Computed values

With r²SCAN, we obtain for GaN (P6_3mc) (wurtzite, [0001] tension at a fixed hydrostatic pressure of 8 GPa, other stress components relaxed, stress and strain relative to the hydrostatic state) a shortest Ga–N bond length at peak stress among bonds present in the unstrained crystal of 1.93 angstrom and a d_max(Ga–N) at peak stress over pairs that are neighbors at zero strain of 2.22 angstrom.

Calculations on gaseous Ga(Me-amd)⁻ (doublet, rearranged, anion of: (N,N'-dimethylacetamidinato)gallium) with ωB97X-D3(BJ) (remark: the ion is at best metastable) yield a d_min(Ga–N) of 2.025 angstrom.